perovskite SrTiO3 with 1 N and 1 F both substituting for O per 8 formula units, lowest-energy configuration found, zero stress, space group P1, pseudocubic axes a ≤ b ≤ c, single-domain response at 0 K and constant strain / DFT-LDA (remark: the same calculation in r2SCAN+rVV10 missed its lab check; a very soft mode makes the permittivity uncertain along one axis; functionals disagree on how polar it is; the cell is polar, so this may be a frozen ferroelectric's response; its symmetry isn't settled; omits the quantum motion that keeps real SrTiO3 non-polar) / smallest principal component of the static permittivity tensor 209 / intermediate principal static dielectric constant 248 / maximum static dielectric eigenvalue ε_max 317
(La, Al) co-substituted perovskite SrTiO3 (1 La on Sr sites and 1 Al on Ti sites per 4 formula units), lowest-energy configuration sampled, (001) thin film at +2% biaxial epitaxial strain, space group P1, a ≤ b in pseudocubic notation, monodomain at 0 K and constant strain / GGA-PBEsol (remark: the same calculation in r2SCAN+rVV10 missed its lab check; a very soft mode makes the permittivity uncertain normal to the film; functionals disagree on how polar it is; for one orientation of the dopants; the cell is polar, so this may be a frozen ferroelectric's response; omits the quantum motion that keeps real SrTiO3 non-polar) / smallest principal component of the static permittivity tensor 53.9 / intermediate principal static dielectric constant 112 / maximum static dielectric eigenvalue ε_max 129